Formula	Space group	Case	Functional	Result
WNi5Al4	P4/mmm	+3% biaxial strain in the (001) plane, other dimensions held	r2SCAN meta-GGA	mean distance to the nearest neighbour 2.528 Å; shortest distance from W to its first shell of neighbours 2.668 Å; longest distance from W to its first shell of neighbours 2.881 Å
TiTaSe4	C2/m	on the lattice of HfTaSe4	r2SCAN+rVV10	mean distance to the nearest neighbour 2.592 Å; mean distance from the Ti site to its 6 nearest neighbours 2.590 Å
RuCu2	P-3m1	on the lattice of NiCu2	r2SCAN meta-GGA	mean distance to the nearest neighbour 2.442 Å; mean distance from the Ru site to its 12 nearest neighbours 2.523 Å
LaScAl2O6	Imm2	+1.6% biaxial strain in the (001) plane, other dimensions held	r2SCAN meta-GGA	mean distance to the nearest neighbour 1.981 Å; shortest distance from Sc to its first shell of neighbours 2.156 Å; longest distance from Sc to its first shell of neighbours 2.193 Å
W8Co	I4/mmm	on the lattice of V8Co	r2SCAN meta-GGA	mean distance to the nearest neighbour 2.526 Å; mean distance from the W site to its 14 nearest neighbours 2.726 Å
Mg3BN3	P4/mmm	+2% biaxial strain in the (001) plane, other dimensions held	HSE06 hybrid DFT	mean distance to the nearest neighbour 1.754 Å; shortest distance from N to its first shell of neighbours 1.341 Å; longest distance from N to its first shell of neighbours 2.219 Å
In3AlNAs3	P3m1	on the lattice of Ga3AlNAs3	r2SCAN meta-GGA	mean distance to the nearest neighbour 2.282 Å; mean distance from the In site to its first shell of neighbours 2.343 Å
B2Al2NP3	P3m1	+1% uniaxial strain along [11-20], other dimensions held	r2SCAN meta-GGA	mean distance to the nearest neighbour 1.950 Å; shortest distance from B to its first shell of neighbours 1.589 Å; longest distance from B to its first shell of neighbours 2.031 Å